Simulation summary

Electrons in K$_{2}$Pb(SO$_{4}$)$_{2}$ (No. 166) was studied in HSE06 + SOC, where its thermoelectric power at room temperature and a carrier density of 1e+18 cm⁻³ equals -708 uV/K, its thermoelectric power at room temperature and a carrier density of 1e+19 cm⁻³ equals -510 uV/K, its thermoelectric power at room temperature and a carrier density of 1e+20 cm⁻³ equals -316 uV/K and its thermoelectric power at room temperature and a carrier density of 1e+21 cm⁻³ equals -142 uV/K.